formula & symmetry & system & functional & result \\
\hline
CrNa3Cl6 & P-31c & substitutional selenium on the chlorine site (Se_Cl), 1 of 24 replaced & MACE-MPA-0 (machine-learned potential) & ΔE_sub 2.6 eV \\
Zn8Hg2S2Te5Se3 & C2 & - & PET-MAD-S 1.6 (machine-learned potential) & VRH shear modulus G 24.13 GPa; Young's modulus (Voigt–Reuss–Hill average) 62.81 GPa; highest Γ-point phonon frequency of the simulation cell 274.9 1/cm; alloy formation enthalpy from the I-4m2 parent compounds HgZn4SSe4 and HgZn4STe4 12.73 meV atom⁻¹; Poisson's ratio (Voigt–Reuss–Hill average) 0.301; polycrystalline longitudinal sound velocity 3.784 km/s \\